Computed values

Crystal, System, Functional, Remark, "Cl-Ge ICOHP (avg.), added Cl attached to 1 Ge [eV]", "⟨ICOBI⟩(Cl–Ge), added Cl, CN_Ge = 1"
Ge(111) with top-site H termination (one H per top Ge atom) and 7.2 Cl per nm² substituted for H, 1.25 nm² surface cell, r²SCAN+rVV10, from a provisional projection, -6.47, 0.91